Simulation summary

MgCdS2 (space group Pna21), (100) surface, 7.1 Å film | DFT-r2SCAN | electron affinity 3.62 eV